Simulation summary

Sr2MgWO6 (Fm-3m) | DFT (LDA) (remark: doubtful: it includes the strain energy of another functional's geometry) | energy difference ΔE with respect to the P4/mbm phase: -172.0 meV/atom
cubic Pt3Al | DFT (r2SCAN) (remark: doubtful: it includes the strain energy of another functional's geometry) | energy difference ΔE with respect to the P4/mbm phase: 15.42 meV/atom
RbAlF4 (P4/mmm, tetragonal) | PET-MAD-S 1.6 (machine-learned potential) | energy difference ΔE with respect to the P4/mbm phase: 3.86 meV/atom
CsGeI3 (Pnma, orthorhombic) | DFT (PBEsol) (remark: doubtful) | energy difference ΔE with respect to the P4/mbm phase: -1.33 meV/atom
KBaI3 (Pnma) | PBEsol+D3 (remark: doubtful: it includes the strain energy of another functional's geometry) | energy difference ΔE with respect to the P4/mbm phase: -67.54 meV/atom
SrHfO3 (Cmcm, orthorhombic) | DFT (PBEsol) | energy difference ΔE with respect to the P4/mbm phase: -8.75 meV/atom
cubic SrTiO3 (Pm-3m) | DFT (PBEsol) | energy difference ΔE with respect to the P4/mbm phase: -0.040 meV/atom